DFT results

crystal	space group	system	functional	result
kesterite AgCuZnSnSe4	-	F(Se), in the growth that favours it most	r2SCAN+rVV10 with HSE06 band edges	formation energy with Fermi level in mid gap 1.36 eV
DyPtSb	F-43m	(311) surface, ending in Pt over Sb	r2SCAN meta-GGA	work function 4.53 eV
NiRe2O8	C2/m	(11-1) surface, ending in O over O and O	r2SCAN+U+rVV10	surface energy 0.40 J/m²
Ti2S3 (0001)	R-3	terminated by half a layer of Ti over 3 S	r2SCAN meta-GGA	surface energy 0.83 J/m²